compound	case	method	instantaneous restoring force experienced by the Si(OH) moiety at time 58.25 fs [eV/Å]	instantaneous restoring force experienced by the Si(OH) moiety at time 71.58 fs [eV/Å]	instantaneous restoring force experienced by the Si(OH) moiety at time 86.33 fs [eV/Å]
α-cristobalite SiO2(101) with 4.9 single silanols per nm²	recoil ejection of Si(OH) from the surface, 25.19 eV of recoil energy imparted along the outward normal to the entire Si(OH) moiety, attached via 3 Si–O bonds with its Si lying 1.59 Å beneath the topmost atom, 1.63 nm² simulation cell, 0 K, single run	r2SCAN molecular dynamics	1.30	1.09	0.39